Calculated properties

Within LDA, tetragonal Rb$_3$NbO$_8$ (space group I-42m) (remark: doubtful: it includes the strain energy of another functional's geometry) is found to have a formation energy from the elements of -1.7 eV/atom.
orthorhombic SnSiO$_4$ (space group Cmmm) ((001) in-plane biaxial strain of -3%) was studied in GW (G0W0 from PBE), where its theoretical smallest direct gap equals 4.742 eV.
Within AM05, monoclinic Ta$_2$HfNbV$_2$C$_4$ (space group Pm) is found to have a mean atomic volume of 12 Å³ per atom.
monoclinic Li$_4$Co$_3$OF$_8$ (space group Cm) ((100) in-plane biaxial strain of -1%) was studied in r²SCAN, where its mean atomic volume equals 9 Å³ per atom.
orthorhombic MgCdPCl (space group Pmm2) was studied in PET-OMat-S (machine-learned potential), where its incompressibility equals 29 GPa.
tetragonal Nb$_2$TiN$_3$ (space group I4/mmm) was studied in SevenNet-0 (machine-learned potential), where its mean atomic volume equals 11 Å³ per atom.
monoclinic RuCo$_4$Ni$_2$ (space group Cm) ((010) in-plane biaxial strain of +1.6%, no out-of-plane cell relaxation) was studied in PBEsol, where its density of states within about 0.2 eV of the Fermi energy equals 1.309 states/eV per atom, its spin polarisation near the Fermi level equals -35.25 %, its maximum spin magnetic moment on a single atom equals 1.659 μB and its average in-plane stress (σ$_{xx}$ + σ$_{yy}$)/2 (tensile > 0) equals 7.856 GPa.
tetragonal YScGaN$_3$ (space group I4mm) was studied in PBE (remark: doubtful), where its hole effective mass (harmonic mean over directions) equals 0.406 m0.
trigonal Cu$_2$AsCl (space group P3m1) ((0001) in-plane biaxial strain of -1%) was studied in PBEsol, where its cell parameter a equals 3.287 Å, its unit cell dimension c equals 6.988 Å, its density ρ equals 6.029 g/cc, its average nearest-neighbor distance ⟨d$_{NN}$⟩ equals 2.348 Å, its shortest center-to-vertex distance in the Cl coordination polyhedron equals 2.237 Å and its longest Cl–neighbour distance in the first coordination sphere equals 2.463 Å.
Within PET-MAD-S 1.6 (machine-learned potential), Se2MoO9 (space group Cmmm) (at 9 GPa) is found to have a mean atomic volume of 12 Å³ per atom.
hexagonal Lu$_3$NTe$_3$ (space group P-62m) was studied in PET-OMat-S (machine-learned potential), where its polycrystalline shear modulus in the Voigt-Reuss-Hill approximation equals 15.99 GPa, its Hill Young's modulus E$_H$ equals 42.78 GPa, its C$_{11}$ equals 78.40 GPa, its C$_{12}$ equals 24.28 GPa, its C$_{13}$ equals 21.12 GPa and its C$_{33}$ equals 109.3 GPa.
Within PBE+U, TbCo7O12 (space group Im-3) is found to have a mean atomic volume of 9 Å³ per atom.